Calculated properties

With DFT-r2SCAN, we obtain for Ni3Sn (Pmmn) (a < b setting) (remark: not checked against measurements) an aa component of the squared intraband plasma frequency, (ħω_p,aa)² of 23.8 eV², a squared Drude plasma frequency (ħω_p)² along b of 16.8 eV² and a squared Drude plasma frequency (ħω_p)² along c of 21.5 eV².

Calculations on B19 AuCd (Pmma) with RPBE (remark: not checked against measurements) yield an aa component of the squared intraband plasma frequency, (ħω_p,aa)² of 77.2 eV², a squared Drude plasma frequency (ħω_p)² along b of 68.5 eV² and a squared Drude plasma frequency (ħω_p)² along c of 69.6 eV².